Calculated properties

SevenNet-0 (machine-learned potential) run on Rh3Pt3Au2Zn4 [I4/mmm], -0.8% uniaxial strain along [001] finished: energy relative to the unstrained cell = 0.062 meV/atom, uniaxial stress, positive in tension = -0.167 GPa
SCAN run on CsRbNaAlH6 [F-43m], +1% biaxial strain in the (001) plane finished: energy relative to the unstrained cell = 0.189 meV/atom, mean in-plane stress, positive in tension = 0.469 GPa
PET-OMAD-S (machine-learned potential) run on Al5P2As2Bi [R3m], -1% biaxial strain in the (0001) plane finished: energy relative to the unstrained cell = 2.029 meV/atom, mean in-plane stress, positive in tension = -1.416 GPa
GGA-PBEsol run on ScIn2N3 [P3m1], +2% biaxial strain in the (0001) plane, other dimensions held finished: energy relative to the unstrained cell = 11.96 meV/atom, mean in-plane stress, positive in tension = 6.189 GPa
r2SCAN+D3(BJ) run on ε-InSe, +1.5% uniaxial strain along [11-20], other dimensions held finished: energy relative to the unstrained cell = 1.414 meV/atom, uniaxial stress, positive in tension = 1.014 GPa
DFT-LDA run on MgZn2O3 [I-4m2], -1% biaxial strain in the (001) plane finished: energy relative to the unstrained cell = 0.666 meV/atom, mean in-plane stress, positive in tension = -0.930 GPa
GGA-PBEsol run on Ga3Al2Bi3Sb2 [C2], +0.8% biaxial strain in the (001) plane finished: energy relative to the unstrained cell = 0.899 meV/atom, mean in-plane stress, positive in tension = 0.608 GPa
optB88-vdW run on InS [Pnnm], -1% biaxial strain in the (100) plane finished: energy relative to the unstrained cell = 0.881 meV/atom, mean in-plane stress, positive in tension = -0.578 GPa
GGA-PBEsol run on stannite Cu2ZnGeSe4 [I-42m], +3.6% shear strain between [001] and [100] finished: energy relative to the unstrained cell = 3.476 meV/atom, shear stress = 1.447 GPa
GGA-PBEsol run on Mg3ZnO4 [C2/m], +0.75% biaxial strain in the (100) plane finished: energy relative to the unstrained cell = 1.097 meV/atom, mean in-plane stress, positive in tension = 2.771 GPa
PBEsol+D3(BJ)+U run on MgZnO2 [Cmmm], +1% biaxial strain in the (001) plane, other dimensions held finished: energy relative to the unstrained cell = 1.384 meV/atom, mean in-plane stress, positive in tension = 2.381 GPa
r²SCAN run on α-WSnO4, +0.5% biaxial strain in the (001) plane finished: energy relative to the unstrained cell = 0.343 meV/atom, mean in-plane stress, positive in tension = 0.804 GPa
MACE-MPA-0 (machine-learned potential) run on K2MnCl4Br2 [I4/mmm], -1.2% biaxial strain in the (001) plane finished: energy relative to the unstrained cell = 0.491 meV/atom, mean in-plane stress, positive in tension = -0.224 GPa
SevenNet-l3i5 (machine-learned potential) run on TiNb2Mn3 [P4/mmm], +0.5% uniaxial strain along [100] finished: energy relative to the unstrained cell = 0.162 meV/atom, uniaxial stress, positive in tension = 0.753 GPa
GGA-PBEsol run on scheelite-type BaMoO4, -0.75% biaxial strain in the (001) plane finished: energy relative to the unstrained cell = 0.621 meV/atom, mean in-plane stress, positive in tension = -0.820 GPa
GGA-PBEsol run on rhombohedral GeTe, +1.8% shear strain between [11-20] and [1-100] finished: energy relative to the unstrained cell = 1.135 meV/atom, shear stress = 0.770 GPa